oxygen interstitial near the heterointerface of an amorphous HfO$_2$ film on amorphous InGaZnO$_4$, 5.5 Å into the amorphous HfO2 from interface 2, bonded to 2 Hf + 1 O at charge +2, bonded to 3 Hf at charge -2 by HSE06 (remark: one site in one model; a metastable level; the defect moves or rebonds away from this site; its depth differs with its charge; this method missed its lab check; includes rebonding) -> optical (vertical) transition level ε$_{opt}$(+1→0) with respect to the valence band maximum of amorphous InGaZnO$_4$ 3.18 eV, relaxation energy after the vertical transition from charge +1 to 0 1.99 eV, configuration-coordinate difference ΔQ between the +1 and 0 charge states 13.2 amu^½ Å